formula & space group & system & theory & remark & result \\
\hline
InGa4AlSb6 & P2 & neutral In-on-Ga antisite (site 2 of 2), 24-atom cell & r2SCANh & - & computed largest E$_{g}$ near the Fermi energy 0.975 eV; computed gap between the highest occupied and lowest unoccupied levels 0.975 eV \\
AsAuLa & P6$_{3}$/mmc & Sn-for-As substitution, sublattice concentration 1/8 & DFT (PBEsol) & - & average DOS within approximately ±0.4 eV of the Fermi level 0.667 states/eV per atom \\
AsLaPt & P6$_{3}$/mmc & Al-for-As substitution, sublattice concentration 1/12 & rev-vdW-DF2 & doubtful: it includes the strain energy of another functional's geometry & ΔE$_{sub}$ 0.86 eV \\
NNb & P$\bar{6}$2m & - & DFT (PBEsol) & - & average DOS within approximately ±0.4 eV of the Fermi level 0.162 states/eV per atom \\
Pt$_{2}$Ta & I4/mmm & Co-for-Pt substitution, sublattice concentration 1/18 & r2SCAN meta-GGA & - & ΔE$_{sub}$ 1.37 eV \\
FeCo5Al6 & Cmmm & neutral Al-on-Co antisite (site 3 of 3), 36-atom cell & r2SCAN meta-GGA & - & mean outward relaxation of the nearest neighbours around the defect 0.092 Å; greatest distance moved by any host atom 0.100 Å \\
CdHg$_{4}$SSe$_{4}$ & Imm2 & - & TASK & - & computed gap between the highest occupied and lowest unoccupied levels 0.193 eV \\
ClI$_{2}$Sc & C2/m & ultrathin sheet, 2 ML & HISS & - & E$_{vac}$ − E$_{VBM}$ 7.32 eV \\
Ag$_{3}$Ga$_{2}$Sr & C2/m & (100)-oriented surface, 14.8 Å thin film & PET-OMat-S (machine-learned potential) & - & surface energy 0.63 J m-2 \\
Cu$_{3}$Sn & P6$_{3}$/mmc & - & r2SCAN meta-GGA & - & average DOS within approximately ±0.2 eV of the Fermi level 0.248 states/eV per atom \\
Mg3SeTe2 & Cc & (010) surface, 20.0 Å film & LAK & - & E$_{vac}$ − E$_{VBM}$ 6.07 eV \\
FrLiPo & P4/nmm & (100) surface, 7.7 Å film & HSE06 hybrid DFT & - & computed energy band gap 1.87 eV \\
CuAl2-type NiTa$_{2}$ & I4/mcm & (100)-oriented surface, 12.3 Å thin film & DFT (PBEsol) & - & surface energy 3.07 J m-2 \\
Au$_{4}$BaIn$_{6}$ & P$\bar{6}$m2 & neutral H interstitial, 33 atoms/cell & SOGGA & - & average DOS within approximately ±0.4 eV of the Fermi level 0.364 states/eV per atom \\
K2NbCl6 & P4/mnc & neutral Nb vacancy, 36-atom cell & HISS & - & average DOS within approximately ±0.4 eV of the Fermi level 0.359 states/eV per atom \\
AlBN$_{2}$ & Pc & (010)-oriented surface, 11.3 Å thin film & r2SCAN+rVV10 & - & electron affinity χ 1.82 eV \\